Calculated properties

Compound, Space group, Case, Theory, Remark, Result
Al1 C2 Zr5, No. 187, -, PET-OMat-S (machine-learned potential), -, elastic stiffness coefficient c44 46.24 GPa; isotropic Poisson ratio (VRH) 0.270; polycrystalline longitudinal sound velocity 5.765 km/s; isotropic aggregate V_S 3.238 km/s; θ_D^el 408.8 K
C11H17NSe3, No. 1, -, HISS, doubtful, hole conductivity effective mass (directional harmonic mean) 5.330 m₀
C3 Ge3 Si4, No. 8, P = 4 GPa, HSE06, -, theoretical bandgap 0.00 eV
Ga7 In1 S1 Se7, No. 156, -, PBEsol+D3(BJ), -, m_e* 0.12 m₀